Task: estimate the DFT-r2SCAN result for tetragonal Ti₂Pt₉Ga in P4/mmm.
Answer: average Bader volume of Ti 8.7 Å^3, average Bader volume of Pt 16.9 Å^3 and average Bader volume of Ga 10.7 Å^3

Q: What does r2SCAN+rVV10 give for monoclinic Sr₂LaPaAs₄ in P2/m?
A: The average Bader volume of Sr is 20.0 Å^3, the average Bader volume of La is 22.5 Å^3, the average Bader volume of Pa is 22.0 Å^3 and the average Bader volume of As is 36.6 Å^3.